First-principles data

LAK on r²SCAN geometries gives an In atom (bonded to 6 O; 3.06 Å from the defect) at interstitial H (charge -1; as H on metal; nearest metals In at 1.8 Å, In at 2.1 Å, In at 2.8 Å, In at 3.1 Å and In at 3.2 Å) in amorphous In-Zn mixed oxide with a molar In-to-Zn ratio of 5:1 (remark: such values missed their lab check, which had only other elements; a learned potential made the glass; usually not the lowest form at this charge) a QCC C_Q for In-115 of 181 MHz.

HSE06 on r²SCAN geometries predicts that an In atom (bonded to 6 O at 2.11 to 2.25 Å) in amorphous In-Ga-Zn oxide (In:Ga:Zn = 3:2:1) (defect-free, quenched sample 3) (remark: such values missed their lab check, which had only other elements; a learned potential made the glass) has a QCC C_Q for In-115 of 218 MHz.